Simulation summary

Formula  Symmetry  System  Functional  Remark  Calculated E_g [eV]
hexagonal Mn4HgGaC2  P-6m2  spins ferromagnetic  DFT-r2SCAN  -  0.00
trigonal Ni2AgCuSn4  P-3m1  -  DFT-r2SCAN  -  0.00
tetragonal AlB4N5  I-4  +3% uniaxial strain along [001]  DD-r²SCANH  -  5.84
monoclinic Cs2NiRhS4  P2/c  -  HSE12  doubtful  0.29